| Compound | System | Theory | Remark | log10 of the reactive sticking probability at 300 °C, assuming no blocking by the layer |
|---|---|---|---|---|
| the reaction CH3OH* → CH2OH* + H* on Rh(211) precovered with 1.7 acac per nm² | 1.78 nm² cell, acac: acetylacetonate | harmonic transition-state theory on RPBE//rev-vdW-DF2 | the barrier may be too high, as the path starts above the reactants' lowest state; any barrier to entering the layer is left out | -6.2 |
| reaction Ru(C6H6)(chd)* → Ru(C6H6)* + chd* on Ru(10-15) precovered with 5.9 O per nm² | 1.69 nm² cell, chd: 1,3-cyclohexadiene | harmonic transition-state theory on r2SCAN+rVV10//rev-vdW-DF2 | the same calculation in rev-vdW-DF2 missed its lab check on clean surfaces' barriers; the barrier may be far too high, as the path may not begin at the reactant's lowest pose; the layer rearranges into a higher form than its reference, and a lower one may exist; the search may have missed a lower arrangement of the layer; no saddle was found on the path; may be too fast, as any rise to the separated fragments isn't counted | 0.0 |
| MoI4(ads) → MoI3(ads) + I(ads) on Mo(110) at a H precoverage of 10.7 nm⁻² | 1.12 nm² of surface per periodic cell | harmonic transition-state theory on rev-vdW-DF2 | this method missed its lab check on clean surfaces' barriers; the barrier may be too high, as the path starts above the reactants' lowest state; any barrier to entering the layer is left out; may be too fast, as any rise to the separated fragments isn't counted | 0.0 |
| the reaction Ir(Me-amd)(CO)2* → Ir(CH3NC(CH3)NCH2)(CO)2* + H* on Ir(111) precovered with 5.6 CO per nm² | 1.61 nm² cell, Me-amd: N,N'-dimethylacetamidinate | harmonic transition-state theory on rev-vdW-DF2 | this method missed its lab check on clean surfaces' barriers; any barrier to entering the layer is left out; may be too fast, as any rise to the separated fragments isn't counted | 0.0 |